Calculations on the gas-phase dissociative ionization e⁻ + Cu(OiPr) → Cu⁺ + OiPr + 2 e⁻ with PBE0-D3(BJ)//ωB97X-D3(BJ) (remark: not checked against measurements) yield a 0 K thermochemical limit for the reaction of 10.40 eV. Calculations on the fragmentation pathway [ReF$_6$]⁺ → ReF$_5$ + [F]⁺ (gas phase) with ωB97M-V//ωB97X-D3(BJ) (remark: not checked against measurements) yield a dissociation energy (T = 0 K) of 10.03 eV. Calculations on the vapor-phase conversion of CoCl$_2$ and Al(CH$_3$)$_3$ into Co(CH$_3$)Cl and Al(CH$_3$)$_2$Cl by exchange of ligands with ωB97X-D3(BJ) yield an entropy of reaction at 298 K and 1 bar of 14.3 J/(mol K) and a change in zero-point energy on reaction of -0.2 kJ mol⁻¹. With HISS, we obtain for nitrogen substituting for oxygen in amorphous InGaZnO$_4$ with a low density of 5.24 g/cm³ (O site, d(Ga–O) = 1.81, 1.86 Å and d(Zn–O) = 2.00 Å in the defect-free cell) (remark: a learned potential made the glass; not checked against measurements, and a related check on crystals missed; a single hole may be bound too weakly; one site in one model; includes a lasting rearrangement of the glass) a donor ionization energy (+1/0) of 2.22 eV and a (+1/0) defect level above the top of the valence band of 1.25 eV.